Computed values

PBE+D3(BJ) gives a neutral rhenium antisite on the molybdenum site in ReMoS$_{4}$ [Pmma] (supercell of 24 atoms) a density of states within about 0.4 eV of the Fermi level of 0.409 states/eV per atom. Experimentally, K2TiF6 (P-3m1) has a = 5.715, c = 4.656 Å (trigonal). DFT-PBEsol predicts that K2TiF6 [P-3m1] has a lattice constant a of 5.710 Å and a lattice constant c of 4.641 Å. PBE+rVV10L gives the (11$\bar{2}$0) face of wurtzite aluminum monophosphide [P6$_{3}$mc] (slab thickness = 15.5 Å) an electron affinity of 3.85 eV. DFT (LDA) predicts that a 2D sheet of NbSSe [P6$_{3}$mc] (3 ML) has a density of states within about 0.2 eV of the Fermi level of 0.906 states/eV per atom. DFT-PBEsol predicts that a neutral missing hafnium atom in a sheet of HfSSe (supercell of 36 atoms at an in-plane biaxial strain of +2.4%) (remark: doubtful: the moment doesn't fit the electron count, so bands are partly filled on this k-mesh) has a net spin moment of the cell of 1.5 μB and a largest spin moment on one atom of 0.215 μB. DFT-PBE predicts that the (111) face of Ti$_{2}$Ni [Fm$\bar{3}$m] (slab thickness = 10.1 Å) has a surface energy of 1.41 J/m2. PBE+D3(BJ) predicts that a bromine dopant on a selenium site (site 1 of 7) in Mo$_{3}$WSSe$_{7}$ [P3m1] (1 of 21 replaced) has a calculated widest gap near the Fermi level of 0.486 eV and a calculated gap between filled and empty levels of 0.000 eV. DFT-PBE predicts that the (100) face of VTiO$_{4}$ [Cmmm] (slab thickness = 6.4 Å) (remark: doubtful) has a density of states within about 0.2 eV of the Fermi level of 0.181 states/eV per atom and a spin polarisation near the Fermi level of 98.74 %. PBE+rVV10L predicts that Ti$_{2}$Hf [P$\bar{6}$m2] (remark: doubtful: it includes the strain energy of another functional's geometry) has a formation energy of 0.09 eV/atom. DFT (r2SCAN) gives a neutral Se interstitial in Pt2SSeTe2 [Pm] (24-atom cell) a density of states within about 0.4 eV of the Fermi level of 0.367 states/eV per atom. AM05 gives I₃SrTl [Cmcm, no. 63] a formation energy of -1.58 eV/atom. DFT-PBEsol gives a neutral missing carbon atom (next to 5 Ta and 1 V) in VTa$_{2}$C$_{3}$ [I4/mmm] (supercell of 30 atoms) a density of states within about 0.4 eV of the Fermi level of 0.459 states/eV per atom.